DFT results

[r2SCAN] F2MoO2 (R3): ρ = 3.33 g/cm^3, decomposition energy ΔE_d (compound minus competing phases) = 47 meV per atom, crystal binding energy relative to isolated atoms = 4.99 eV atom⁻¹; vs experiment: F2MoO2 (phase not stated): density 3.49 g/cm³ (298 K)
[HSE06] BiIrZr (F-43m): calculated energy band gap = 1.00 eV
[HSE06] Ag3Br2Cl4Ga (P31m): calculated min. direct gap = 3.34 eV
[r2SCAN+rVV10] AsLu4Nb3O16 (P-4): magnetization M = 0.00 Bohr magnetons per atom